First-principles data

Ba2Sr2InGa3Al4 [I4mm, No. 107]
functional: PET-OMat-S (machine-learned potential)
bulk modulus: 28 GPa

GeSi3C3Sn [Cm]
functional: SevenNet-0 (machine-learned potential)
bulk modulus: 150 GPa

HgZn7Se8 [P3m1, No. 156]
functional: PET-MAD-S 1.6 (machine-learned potential)
bulk modulus: 58 GPa

CsRbPtH2 [R3m, No. 160]
functional: MACE-MPA-0+D3(BJ) (machine-learned potential)
bulk modulus: 15 GPa

RbLaO2 [R-3m, No. 166]
functional: GGA-PBEsol
bulk modulus: 72 GPa

RuIr3Ga4 [Im-3m]
functional: LDA
bulk modulus: 264 GPa

Ga3AlSbAs3 [Pm]
functional: PET-OMat-S (machine-learned potential)
bulk modulus: 54 GPa

AgCuCdSnSe2S2 [P1]
functional: PET-OMat-S (machine-learned potential)
bulk modulus: 51 GPa

Cu2CdGeSe2Te2 [C2, No. 5]
functional: SevenNet-l3i5 (machine-learned potential)
bulk modulus: 53 GPa

Zn3CdAt8 [P-3m1]
functional: rVV10
bulk modulus: 22 GPa

Ba2Ag2Al [Immm]
functional: HSE06
bulk modulus: 25 GPa

beta-ZrSi [Cmcm, No. 63]
functional: GGA-PBEsol
bulk modulus: 152 GPa